DFT results

Within HISS, interstitial O near the GeO$_2$/Ge(001) interface (layer: amorphous GeO$_2$, distance from interface 1: 5.2 Å, bonded atoms: 1 Ge + 1 O (charge 0), 2 Ge (charge -2)) (remark: one site in one model; the defect moves or rebonds away from this site; its depth differs with its charge; the same calculation in HSE06 missed its lab check) is found to have a defect level (0/-2) above E$_V$ of germanium of 0.60 eV.